Computed values

Task: estimate the MS-PBEl result for MgSc₂Zn (Fm3̄m, #225).
Answer: volume 21.0 Å³/atom

Q: What does PBEsol give for TaWMoP3 (Cm)?
A: The volume is 14.6 Å³/atom.